Simulation summary

compound  case  method  remark  result
gaseous B(OiPr)  name: isopropoxoboron  ωB97M-V//ωB97X-D3(BJ)  not checked against measurements  vertical ionization energy 9.02 eV; adiabatic ionization energy 8.64 eV
gaseous V(OMe)2  name: dimethoxovanadium  B2GP-PLYP-D3(BJ)//ωB97X-D3(BJ)  not checked against measurements  vertical ionization energy 7.17 eV; adiabatic ionization energy 7.01 eV
gaseous IrOF  name: fluorooxoiridium  B2GP-PLYP-D3(BJ)//ωB97X-D3(BJ)  not checked against measurements  vertical ionization energy 10.62 eV; vertical electron affinity 1.95 eV; adiabatic electron affinity 2.32 eV; anion vertical detachment energy 2.58 eV
gaseous Mo(CO)4(CNMe)  name: tetracarbonyl(methyl isocyanide)molybdenum  PBE0-D3(BJ)//ωB97X-D3(BJ)  -  vertical ionization energy 7.62 eV